Calculated properties

When L10 NiCu (P4/mmm) is calculated with DFT (PBEsol), the ρ is 9.418 g/cm³, the average nearest-neighbour interatomic distance is 2.465 Å, the length of lattice vector a is 2.465 Å, the c lattice constant is 3.547 Å and the average of the 12 shortest interatomic distances from the Ni site is 2.479 Å.